Ge(100)-(2×1) slab with one OH at the same end of every dimer in a row and one H at the opposite end, surface O atom (bonded to Ge, and to Zr of the adsorbate; level with the adsorbate-free surface's top heavy atom) beside the adsorbed product of the step O-H* + ZrCp(NMe2)3 → O-Zr(C5H5)(NMe2)2* + HNMe2, at a coverage of 0.78/nm² | PBEsol ΔSCF on r²SCAN+rVV10 geometries (remark: its lab check passed, but had no case like this; the product may have lower forms) | core-level O 1s binding energy (from the vacuum level of the adsorbate-free surface, calibrated to one measured line) 534.75 eV